According to r2SCAN ΔSCF on HSE06 geometries, an O atom (bonded to 1 Al at 1.82 Å and 2 Zr at 2.08 to 2.13 Å; 2.5 Å from the defect's centre; at the interface) at an O vacancy (charge 0; 1.8 Å into the amorphous ZrO2 from the interface) in a stack of amorphous Al$_{2}$O$_{3}$ with an amorphous ZrO$_{2}$ overlayer (remark: atoms' shifts narrowly missed their lab check; one small model of the interface) has a ΔE$_{B}$(O 1s) relative to the same atom in the defect-free system of 0.10 eV.
At the r2SCAN ΔSCF on HSE06 geometries level, an O atom (bonded to 2 Si at 1.61 to 1.62 Å with an angle of 122°; 3.4 Å from the defect's centre; 1.7 Å into the amorphous SiO2 from the interface) at interstitial H (charge -1; 3.8 Å into the amorphous SiO2 from the interface) in a stack of amorphous SiO$_{2}$ with an amorphous Al$_{2}$O$_{3}$ overlayer (remark: atoms' shifts narrowly missed their lab check; one small model of the interface; atoms move off their sites; not converged with the cell's size) shows a ΔE$_{B}$(O 1s) relative to the same atom in the defect-free system of -0.64 eV.
According to r2SCAN ΔSCF, an O atom (bonded to 2 Hf at 2.00 to 2.20 Å and 1 Ta at 2.02 Å; 3.7 Å from the defect's centre; 1.8 Å into the monoclinic HfO2(001) from the electrode's outer plane) at Al on Hf's site (3.2 Å into the monoclinic HfO2(001) from the electrode's outer plane) in a stack of metal-insulator-metal stack (monoclinic HfO$_{2}$(001), TaN(001) electrodes) (remark: atoms' shifts narrowly missed their lab check; one small model of the interface; the stack has a lower, rebuilt form; includes a wider rearrangement of the stack; atoms move off their sites) has a ΔE$_{B}$(O 1s) relative to the same atom in the defect-free system of -0.37 eV.
According to HSE06 ΔSCF on r2SCAN geometries, an O atom (neighbours Ga at 1.83 Å (which has 4 O), Ga at 1.85 Å (4 O), In at 2.24 Å (5 O); 2.34 Å from the defect) at an O vacancy (charge +2; the missing O was bonded to 2 Ga and 1 Zn; nearest metals Ga at 2.1 Å, Ga at 2.4 Å, Ga at 2.8 Å, Ga at 3.0 Å and Zn at 3.2 Å) in amorphous In-Ga-Zn oxide (In:Ga:Zn = 1:4:1) (remark: not checked against measurements; a learned potential made the glass; without the cell's charged background, about 0.2 eV higher per unit of positive charge) has an E$_{B}$(O 1s) − ⟨E$_{B}$(O 1s, defect-free film)⟩ of 0.57 eV.